First-principles data

Compound & Space group & Method & Remark & Result \\
\hline
AlBNP & P3m1, no. 156 & HSE12s & - & calculated minimum vertical band gap 2.243 eV \\
Ta3Mo2 & R-3m & SevenNet-0 (machine-learned potential) & - & C44 33.41 GPa; Voigt-Reuss-Hill Poisson ratio ν$_{VRH}$ 0.429; longitudinal sound speed in the polycrystalline material 4.413 km/s; polycrystalline transverse sound velocity 1.559 km/s; Θ$_D$ (elastic) 204.2 K \\
cubic BaTiO3 & Pm-3m & DFT-HSE06 & - & highest Gamma-point phonon wavenumber of the calculated cell 771.0 cm⁻¹ \\
Ti2AlRh & P4/mmm & MACE-MPA-0 (machine-learned potential) & doubtful: it relaxed to a cell whose proportions differ from the given one's by over 8% & enthalpy of formation -0.6 eV per atom \\